Calculated properties

According to r2SCAN+rVV10 with HSE06 band edges, Fm-3m NaBr(100) on Pca21 PtGeSe(010) has a valence band offset (NaBr relative to PtGeSe) of -1.80 eV and a conduction band offset (NaBr relative to PtGeSe) of 2.64 eV. At the r2SCAN+rVV10 with HSE06 band edges level, rhombohedral Al2O3(01-12) on a tetragonal SnO2(100) substrate, lattice match 2 shows a valence band offset (Al2O3 relative to SnO2) of -0.715 eV and a conduction band offset (Al2O3 relative to SnO2) of 4.63 eV.